Ca$_{2}$NbN$_{3}$ (space group C2/c) by PBEsol → orientationally averaged effective hole mass (harmonic average) 0.557 m0, Hill shear modulus 51.89 GPa, aggregate Young's modulus Y (VRH) 136.7 GPa, Poisson's ratio (Hill) 0.317, polycrystalline longitudinal sound velocity 7.013 km s⁻¹
Zr$_{6}$AuAg (space group I4/mmm) by PBEsol → lowest zone-centre optic mode frequency (negative when imaginary) 68.94 1/cm
SrV$_{3}$O$_{7}$ (space group Pmmn), aluminum substitutional on vanadium (Al$_{\mathrm{V}}$) (9-fold site), 1 in 12 by r2SCAN → substitution energy E$_{sub}$ 0.22 eV
In$_{2}$Al$_{4}$P$_{3}$As$_{3}$ (space group P3m1), germanium substitutional on indium (GeIn) (next to 3 As and 1 P), 1 in 8 by AM05 (remark: doubtful: the moment doesn't fit the electron count, so bands are partly filled on this k-mesh) → net spin magnetisation per cell 0.554 Bohr magnetons, highest spin moment of any atom 0.074 Bohr magnetons
In$_{2}$PbF$_{4}$ (space group I4/mmm), two-dimensional crystal, 1 layer by HSE06 → E$_{vac}$ − E$_{VBM}$ 5.65 eV
MoPd$_{2}$ (space group Cmcm), (100)-oriented surface, 12.3 Å film by r2SCAN → average nearest-neighbour interatomic distance 2.733 Å, slab thickness between the outermost nuclei 11.01 Å, minimum nearest-neighbour distance 2.721 Å
SnGe (space group Cm) by HSEsol → density of electronic states g(E) within roughly 0.4 eV on either side of the Fermi level 0.041 states/eV per atom
MgZnSn (space group Cmc2$_{1}$) by r2SCAN+rVV10 (remark: doubtful) → density of electronic states g(E) within roughly 0.4 eV on either side of the Fermi level 0.212 states/eV per atom